r²SCAN+rVV10 gives PtSe2O8 [C2/m] a mean distance from the Se site to its 4 nearest neighbours of 1.684 Å.
GFN1-xTB (tight binding) predicts that TaW3Se8 [P-6m2] (-1% uniaxial deformation along [11-20]) has a density of states within about 0.4 eV of the Fermi level of 0.352 states/eV per atom, an energy relative to the unstrained cell of 0.966 meV/atom and a uniaxial stress, positive in tension of -1.556 GPa.